DFT results

MoSSe3W [P21/m], freestanding sheet, 4 ML
functional: HISS
mean electron effective mass: 1.15 electron masses

FH2K2Rb [I4/mmm]
functional: PBEsol
mean electron effective mass: 0.85 electron masses

Ac2S2Te [P-3m1]
functional: HISS
mean electron effective mass: 0.54 electron masses

ClSbSe [P21/m], freestanding sheet, number of layers: 1
functional: HSE06+D3(BJ)
mean electron effective mass: 0.28 electron masses